Simulation summary

crystal; system; functional; remark; charge state with the lowest formation energy at every Fermi level in the Al₀.₂₅Ga₀.₇₅N gap [e]
N dangling bond (backed by two Ga and one Al) with added H near the interface of SiO2 on the polar faces of Al0.25Ga0.75N; 1.1 Å deep in Al₀.₂₅Ga₀.₇₅N, interface 2, N-face (0001̄) Al₀.₂₅Ga₀.₇₅N/SiO₂; DFT-HSE06; "one site in one model; shallow levels aren't counted; a lower structure may be missing"; 0.00